[r2SCAN] CsGa3 intermetallic (I-4m2, #119), temperature: 600 K: lattice thermal conductivity = 0.82 W/(m K), isotopically pure lattice thermal conductivity = 0.82 W/(m K), lattice thermal conductivity in 100 nm grains = 0.69 W/(m K), lattice thermal diffusivity = 0.52 mm²/s, isochoric heat capacity = 1.58 MJ/(m³ K), heat capacity weighted anharmonic linewidth percent of frequency = 4.5
[r2SCAN] ullmannite-type BiIrSe (remark: without LO-TO splitting): highest zone-center phonon frequency = 213 cm-1
[r2SCAN] RbPt(SO4)2 (P-1, #2), temperature: 300 K: median speed (heat carriers along the best direction) = 1.5 km/s, median lifetime (heat carriers along the best direction) = 3.3 ps
[r2SCAN] strontium indium fluoride SrInF5 (C2/c, #15): rms displacement along one axis at 298 K (Sr) = 0.097 Å, rms displacement along one axis at 298 K (In) = 0.090 Å, rms displacement along one axis at 298 K (F) = 0.170 Å